DFT results

* on Ru(10-15), the step Ru(CH3C(CH)CHC(CH2)CH3)(a) → Ru(a) + CH3C(CH)CHC(CH2)CH3(a): rev-vdW-DF2 (remark: the barrier may be far too high, as the path may not begin at the reactant's lowest pose) d(Ru–C) at the transition state for the bond being cleaved 3.02 Å, rigid-slab imaginary frequency at the first-order saddle point, given as a positive number 151 1/cm, net adsorbate charge at the transition state from Bader analysis -0.67 e, ZPE(TS) − ZPE(reactant state) -0.07 eV
* the reaction Ru(chd)(CO)2* → Ru(CO)2* + chd* on Ru/Si-terminated CsCl-type RuSi(110), chd: 1,3-cyclohexadiene: rev-vdW-DF2 d(Ru–C) at the transition state for the bond being cleaved 2.99 Å, rigid-slab imaginary frequency at the first-order saddle point, given as a positive number 30 1/cm, net adsorbate charge at the transition state from Bader analysis -0.84 e, ZPE(TS) − ZPE(reactant state) -0.06 eV
* the reaction Ru(CH3)Cl(CO)3* + H* → RuCl(CO)3* + CH4* on Al-terminated RuAl(100): rev-vdW-DF2 d(Ru–C) at the transition state for the bond being cleaved 2.32 Å, C-H bond length in the transition state (forming bond) 1.67 Å, rigid-slab imaginary frequency at the first-order saddle point, given as a positive number 885 1/cm, net adsorbate charge at the transition state from Bader analysis -2.65 e, ZPE(TS) − ZPE(reactant state) -0.01 eV